## H_i in a-In-Si-O (In:Si = 5:1)
r2SCAN results
remark: a learned potential made the glass; not checked against measurements; in r2SCAN it would probably ionise first at some sites
standard deviation of the easiest single hop's barrier height over sites, for H hopping from metal to metal in charge state -1: 0.24 eV

## gallium mononitride, F_N–As_N pair, charge +1, spin 1/2, about C1 symmetry, nucleus: N with 4 Ga at 1.92 to 1.96 Å, 3.37 Å from the atom with the most spin, mean of 2 alike
r2SCAN on HSE06 geometries results
remark: this charge is never the stable one; in a test radical the isotropic part was over 25% off the all-electron value
¹⁴N isotropic hyperfine coupling constant: 21.3 MHz
¹⁴N dipolar HFCC A_dip (A∥ = A_iso + 2A_dip): 3.21 MHz

## nitrogen on the oxygen site near the interface of a-Al2O3 on a-In3GaZn2O8, 6.9 Å into the amorphous In3GaZn2O8 from interface 1, at a site bonded to 1 Ga + 1 In + 2 Zn
HSE06 results
remark: one site in one model; a metastable level; this method missed its lab check; includes rebonding
vertical trap level E_T − E_V(a-In3GaZn2O8) for charge 0 → -1: 2.27 eV
structural relaxation energy after vertical charging, q = 0 to q = -1: 1.25 eV
vertical trap level E_T − E_V(a-In3GaZn2O8) for charge -1 → 0: 0.04 eV
structural relaxation energy after vertical charging, q = -1 to q = 0: 0.98 eV
ΔQ (0/-1): 5.1 amu^½ Å

## In-Ga-Zn oxide (amorphous, 3:1:1 metal atomic ratio), O atom (bonded to 2 In and 2 Zn; 3.26 Å from the defect) at an O vacancy holding one H (charge +1; as H on metal; the missing O was bonded to 2 In, 1 Ga and 1 Zn; nearest metals Ga at 1.8 Å, Zn at 2.3 Å, In at 2.6 Å, In at 2.9 Å and In at 3.1 Å)
HSE06 on r2SCAN geometries results
remark: such values missed their lab check; a learned potential made the glass
¹⁷O C_Q: 2.41 MHz

## In-Ga-Zn oxide (amorphous, 2:3:1 metal atomic ratio), In atom (bonded to 5 O; to 4 O without the defect; 3.90 Å from the defect) at an O vacancy (charge 0; the missing O was bonded to 2 Ga and 1 Zn; nearest metals Ga at 0.9 Å, Ga at 2.0 Å, Zn at 2.2 Å, Zn at 2.9 Å and Ga at 3.2 Å)
LAK on r2SCAN geometries results
remark: such values missed their lab check, which had only other elements; a learned potential made the glass; includes a lasting rearrangement of the glass
C_Q(¹¹⁵In): -267 MHz

## V_O with added H near the a-HfO2/a-Al2O3 interface, 0.1 Å into the amorphous Al2O3 from interface 1
HSE06 results
remark: one site in one model; the passivant doesn't stay bonded at the defect; the defect moves or rebonds away from this site
net spin magnetic moment in charge state +4: 1 μ_B
H–O bond length, the shortest bond of the H atom, in charge state +4: 0.968 Å
IAO charge on the hydrogen atom (q = +4): 0.40 e
largest Hirshfeld atomic magnetic moment, on O, in charge state +4: 0.67 μ_B

## clean Ge(001)-2×1, band of the symmetric Si-Cl stretch of Cl bonded to Si (one mode per cell) at the reacting site after the step SiH2Cl2(g) → SiHCl2* + H* (at the two atoms of one dimer (bare Ge and bare Ge)), 2.6 nm² cell
PBEsol results
remark: the product may have lower forms
⟨d⟩ of the stretching bonds: 2.061 Å

## monoclinic gallium sesquioxide, Zn_Ga–S_O pair, charge +3, at a 6-fold site of Ga and a 4-fold site of O, C1 but nearly Cs symmetry, local vibrational mode: the 2nd highest of 2, an asymmetric O-S-O stretch
HSE06 at r2SCAN's lattice results
remark: its lab check passed, but had no case like this
harmonic vibrational wavenumber: 943 cm⁻¹

## gallium monophosphide, P_i, net spin 0 μB at charge +1 and 1 μB at charge 0, in a metastable form at charge +1
HISS + one-dimensional multiphonon theory with HSE06 coupling results
remark: such values missed their lab check badly, and real capture can be far faster
direct multiphonon-emission cross section for valence-band hole capture at 300 K, q = 0: 9.5e-17 cm²

## gaseous Sn(NH2), name: amidotin
G0W0@ωB97X-D3(BJ)//ωB97X-D3(BJ) results
remark: not checked against measurements
ionization energy of occupied level 1, counted from the highest, degenerate levels grouped: 6.7 eV
ionization energy of occupied level 2, counted from the highest, degenerate levels grouped: 9.8 eV
ionization energy of occupied level 3, counted from the highest, degenerate levels grouped: 10.2 eV
ionization energy of occupied level 4, counted from the highest, degenerate levels grouped: 10.8 eV
ionization energy of occupied level 5, counted from the highest, degenerate levels grouped: 15.1 eV
ionization energy of occupied level 6, counted from the highest, degenerate levels grouped: 15.5 eV

## Cu2O [Pn-3m], interstitial H, net spin 1 μB at charge 0 and 0 μB at charge -1, in a metastable form at charge -1
HISS results
remark: such values missed their lab check
E_em for electron capture at q = 0 (vertical, if radiative): 0.67 eV
vertical optical ionization energy, electron to the conduction band, initial charge state -1: 1.09 eV
E_em for hole capture at q = -1 (vertical, if radiative): 1.77 eV
vertical photoionization energy for hole emission from charge state 0: 2.19 eV

## amorphous As2Se3, reaction Se-Se + H2O → Se-OH + H-Se of one molecule with one Se-Se bond, at one 2.46 Å bond picked for a low transition state, with the attacked Se bonded to 1 As and 1 Se, and the leaving Se to 1 As and 1 Se at an angle of 80° to the bond, before the molecule comes
r2SCAN+rVV10 results
remark: a learned potential made the glass
net atomic charge on the attacked Se (Bader): -0.12 e
atoms-in-molecules (AIM) net charge of the leaving selenium: -0.25 e

## A-lanthanum sesquioxide, Hf_La–F_O pair, charge +2, on the O site with 6 La at 2.73 Å, atom: F with 5 La at 2.64 to 2.76 Å, 6 O at 2.96 to 3.19 Å and 1 Hf at 3.24 Å, part of the defect
r2SCAN ΔSCF results
remark: such values missed their lab check, which had only other elements
F 1s XPS chemical shift vs. F on the O site (q = +1): -0.13 eV
F 1s initial-state CLS vs. F_O (q = +1): -0.13 eV
final-state contribution to the F 1s core-level shift relative to F on the O site in charge state +1: 0.00 eV

## β-Si3N4(0001) surface with 6.0 NH2/nm² and 6.0 NH/nm², reaction N-H* + ScCp3 → N-Sc(C5H5)2* + CpH (first ligand exchange), 1.50 nm² cell
HSE06-D3(BJ)//r2SCAN+rVV10 results
remark: r2SCAN+rVV10 missed its lab check on barriers
E_act (adsorbed reactants → TS): 1.61 eV
transition-state energy relative to the separated reactants: 0.47 eV
transition-state energy relative to the adsorbed products: 0.94 eV
overall E_a (max. rise from any state to a later state, incl. desorption): 1.61 eV

## CH3C(C)NH2* dissociation to CH3C(C)NH* + H* at the (111) surface of platinum
r2SCAN+rVV10//rev-vdW-DF2 results
remark: not checked against measurements
ΔE of reaction with adsorbates at infinite separation: 0.46 eV

## polar o-HfO2 with 12.5% of the cations replaced by Ti, (111) film at 0% biaxial strain, one quasi-random Hf28Ti4O64 cell, uniform polarization reversal with oxygen crossing the cation planes, through Pbcm
r2SCAN results
remark: not checked against measurements
polarization switching barrier: 150.6 meV per formula unit
ΔE between final and initial polarization states, E_final − E_initial, with dopants kept on their original sites: 0.0 meV per formula unit
spontaneous polarisation along c, taken as half the switched charge: 72.7 μC/cm²

## amorphous In-Ga-Zn oxide (In:Ga:Zn = 2:1:3), O atom (bonded to 1 In, 2 Ga and 1 Zn; 3.78 Å from the defect) at interstitial H (charge -1; as a hydroxyl; nearest metals Zn at 2.5 Å, Zn at 2.6 Å, Zn at 2.6 Å, Ga at 2.7 Å and In at 2.7 Å)
r2SCAN results
remark: not checked against measurements; a learned potential made the glass; it may ionize in a larger cell; metals trap two of the electrons, and in HSE06 such forms are almost never as stable as charge +1; without the cell's charged background, about 0.2 eV higher per unit of positive charge; with the core hole its sign may differ
O 1s XPS binding energy shift (initial-state approximation) referenced to the mean of all O sites in the defect-free film: 0.86 eV
initial-state O 1s core-level binding energy shift relative to the same atom in the defect-free structure: -0.03 eV

## Nb single atom + V_Se(top) in free-standing 1H-MoSe2 monolayer
r2SCAN+rVV10 results
remark: this method missed its lab check; the highest hop lies on one face, not in the crossing
transition-state energy for penetration relative to the free atom: -1.88 eV
energy at the through-sheet saddle point with respect to bulk niobium: 4.88 eV
energy of the penetration transition state referenced to the adatom on the pristine sheet: 0.31 eV

## magnesium monoxide, Tc_Mg, net spin 3 μB at charge +2 and 2 μB at charge +1
DD-r2SCAN results
remark: the carrier changes its orbital on the way; such barriers missed their lab check, and real ones can be far lower
Marcus electron-capture barrier, q = +2: 2.26 eV
classical hole trapping barrier from configuration-coordinate potential energy curves, defect charge +1 before capture: 1.64 eV
nonradiative hole capture barrier in the Marcus approximation, charge state +1 before capture: 1.49 eV

## monolayer TaOClBr of NbOI2 type, Cl-top and Br-bottom, relaxed from a polar start
HSE06 on r2SCAN+rVV10 geometries results
remark: not checked against measurements; it has no polar well
valence band maximum relative to the vacuum above (at X): -6.467 eV
E_CBM at Y w.r.t. the vacuum above the top surface: -4.592 eV

## zero-bias (short-circuit) capacitor with Ir(110) contacts on both faces of a P42/nmc ZrO2(100) layer, 8 cation planes thick, clamped to the polar phase's lattice, pseudocubic indices, fourfold axis in the plane along the polar phase's long axis, fcc Ir strained to fit the film, abrupt single-domain model
LDA on r2SCAN+rVV10 geometries results
remark: the same calculation in HSE06 missed its lab check
Φ_Bn averaged over both interfaces: 1.54 eV
average p-type Schottky barrier height of the two interfaces: 2.46 eV

## zinc monoxide, Ga_Zn–Ag_Zn pair, in its lowest form at each charge
HSE06 results
remark: not checked against measurements
relaxation volume for q = +1, E_F at the VBM: 7.2 Å3
relaxation volume (charge state +1, electron reservoir at the CBM): 9.8 Å3
strain derivative of the defect formation energy, dE_f/dε, for biaxial tension in the (001) plane, q = +1, E_F at the VBM: -138 meV/%
lowest slope of formation energy vs. tensile strain among defect orientations, uniaxial stress along [100], charge +1, Fermi level at the valence band maximum: -64 meV/%
upper limit over orientations of the formation energy vs. tensile strain slope, uniaxial stress along [100], charge +1, Fermi energy at the valence band edge: -22 meV/%

## monoclinic zirconium(IV) oxide [P2_1/c], Ta_Zr–Sc_Zr pair, charge +1, spin 1/2, about C1 symmetry, nucleus: Sc with 7 O at 2.06 to 2.27 Å, part of the defect, 2.14 Å from the atom with the most spin
HSE06 results
local spin population from Voronoi analysis: -0.011 electrons
s-orbital spin population in the atom's PAW sphere: -0.001 electrons
l = 1 component of the spin population in the atom's PAW sphere: -0.002 electrons
integrated d spin density inside the atomic PAW sphere: -0.012 electrons

## Ag [Fm-3m], Mg migration by the vacancy mechanism, path: the lowest for long-range travel, on Ag's site, paired with a vacancy of Ag
RPBE results
remark: the same calculation in PBEsol missed its lab check
lowest principal value of the elastic dipole difference, saddle point minus orientation-averaged ground state (positive = expansive): 0.0 eV
intermediate principal value of the saddle-point elastic dipole tensor relative to the orientation-averaged ground state (positive = expansive): 0.6 eV
largest principal value of the saddle-point elastic dipole tensor relative to the orientationally averaged ground-state dipole tensor (positive for lattice expansion): 4.8 eV